Calculated properties

Calculations on GaScMg3O6 in #160 (under +2.25% shear between [1-100] and [0001]) with DFT-PBEsol yield an electron band mass of 0.47 m0. With DFT-PBEsol, we obtain for AlGa6N3As4 in #160 a volume of 17.5 Å3/atom. With DFT (LDA), we obtain for Pb2ZrTiO6 in P4/mmm a calculated E_gap of 1.60 eV. Calculations on Pb2RuNbO6 in I4/m with DFT-PBE yield an electronic DOS in a window of about ±0.2 eV centered on the Fermi energy of 0.337 states/eV per atom, a spin polarization near the Fermi level of -87.37 % and a largest on-site spin moment of 0.605 μB. With MACE-MPA-0 (machine-learned potential), we obtain for NaTlCl3 in Fm-3m a volume of 34.5 Å3/atom. With DFT-PBE, we obtain for NiSe (nickel(II) selenide) in #225 (P = 3 GPa) an electronic DOS in a window of about ±0.2 eV centered on the Fermi energy of 0.734 states/eV per atom, an average Fermi velocity of 6.983 10⁵ m/s, a shear modulus (VRH average) of 39.37 GPa, an aggregate Young's modulus Y (VRH) of 107.1 GPa, a C11 of 251.7 GPa and a C12 of 66.46 GPa. Calculations on ZnFeO2 in #187 with DFT (LDA) (remark: not the ground state) yield a net magnetization of 1.00 μB/atom. With DFT-PBE, we obtain for Ta2WV2C5 in #166 a volume of 10.2 Å3/atom. Calculations on Hf2SnPb3O9 in #123 with DFT-PBEsol yield a calculated smallest valence-to-conduction band gap at the same k-point of 2.458 eV. With MACE-MPA-0 (machine-learned potential), we obtain for GaInNSb in #156 (+2% equibiaxial strain in (0001)) a volume of 23.0 Å3/atom. Measurements on RuSi (phase not stated) find a formation enthalpy of -67 kJ/mol (298 K). Calculations on RuSi (ruthenium monosilicide) in #225 with DFT (LDA) yield a formation energy of 0.03 eV atom⁻¹. Calculations on GaAlSb2 in Pmn21 with SevenNet-l3i5 (machine-learned potential) yield a formation energy of -0.15 eV atom⁻¹.